Simulation summary

Within DFT-r2SCAN, IrO6PtSr2(110) (space group C2/m) (terminated by half a layer of Pt over O, from the bulk band edges) is found to have an E_vac − E_VBM of 4.31 eV.
Within DFT-r2SCAN, Bi2ClGdO4(114) (space group P4/mmm) (terminated by BiO2 over GdCl, from the bulk band edges) is found to have an E_vac − E_VBM of 5.69 eV.
Ni2O8P2Sr(001) (space group P-1) (terminated by Sr over 2 O, from the bulk band edges) was studied in r2SCAN+U, where its E_vac − E_VBM equals 4.80 eV.
The (001) surface of Cu2CoSiS4 (space group I-42m) (ending in half a plane of Cu over 2 S, from the bulk band edges) was studied in DFT-HSE06, where its E_vac − E_VBM equals 5.43 eV.
Within DFT-r2SCAN, GaIn3O6(111) (space group Ia-3) (terminated by 3 O over 3 O and 6 O, from the bulk band edges) is found to have an E_vac − E_VBM of 6.84 eV.
Within DFT-HSE06, C2H7FeO8P(010) (space group P2_1/c) (terminated by H over O, from the bulk band edges) is found to have an E_vac − E_VBM of 5.31 eV.
B-type O7Si2Tb2(01-1) (terminated by 3 O over O, from the bulk band edges) was studied in DFT-r2SCAN (remark: 4f levels left out), where its E_vac − E_VBM equals 7.64 eV.
Ga2SeSi(001) (space group I-42d) (terminated by half a layer of Ga over SiSe, from the bulk band edges) was studied in DFT-r2SCAN, where its E_vac − E_VBM equals 5.01 eV.